{"compound": "parallel bilayer of Bi2Te3 in AbCaB BcAbC stacking", "system": "sites lettered from the bottom, anions in capitals", "method": "HSE06-D3(BJ) on r²SCAN+rVV10 geometries", "remark": "not checked against measurements; sensitive to the layer spacing, which this method didn't relax", "energy relative to AbCaB CaBcA stacking [meV per unit cell]": 266.83}